Computed values

Crystal & Space group & Case & Functional & Remark & Result \\
\hline
B$_{4}$MnNd(111) surface & Pbam & - & DFT (r2SCAN) & - & surface energy 2.2 J/m² \\
PdPt$_{2}$Ta(001) surface & Pmmn & - & DFT (r2SCAN) & - & work function 5.1 eV \\
delafossite CuO$_{2}$Sc & R$\bar{3}$m & - & DFT (r2SCAN) & - & bulk modulus 150 GPa \\
P$_{3}$Th$_{4}$ & Pm$\bar{3}$m & - & DFT (r2SCAN) & - & calculated band gap 0.0 eV \\
As$_{2}$Cr$_{2}$Fe$_{2}$O$_{9}$ & Pbam & temperature: 300 & r²SCAN+U & - & share of the heat-carrying phonons' scattering that is by four-phonon collisions at 300 K by the Boltzmann equation in r2SCAN+U 7.0 %; free path beyond which half of the heat is carried at 300 K by the Boltzmann equation in r2SCAN+U 134.6 nm \\
TiCuAl4 & I4/mmm & - & DFT (PBEsol) & - & volume 15 Å³ per atom \\
B$_{4}$W & P6$_{3}$/mmc & - & DFT (r2SCAN) & - & width of the hyperbolic range of photon energy 0.00 eV; chroma C* 6; lightness L* 77; redness a* 0.00; yellowness b* 6; least plasma energy over polarisations 2.23 eV \\
Cr$_{12}$O$_{17}$ & C2 & - & r²SCAN+U & - & calculated band gap 1.4 eV \\
CO$_{2}$-III & - & - & hybrid DFT (HSE06) & - & calculated least direct gap 8.75 eV \\
InLaLiN$_{4}$Nb & I$\bar{4}$ & - & hybrid DFT (HSE06) & - & calculated band gap 3.0 eV \\
Li6Zn13O16 & P-43n & - & DFT (r2SCAN) & - & volume 11 Å³ per atom \\
Al$_{3}$In$_{2}$Sb$_{5}$ & C2 & carriers: electrons & PBEsol, with HSE06's band energies & not converged & electron mobility from full matrix elements, along the best axis 2400 cm²/(V s); weighted electron mobility, the mobility times the density-of-states mass to the power 3/2 290 cm²/(V s); momentum relaxation time of electrons 190 fs; electrons' density-of-states mass on HSE06's bands 0.27 mₑ \\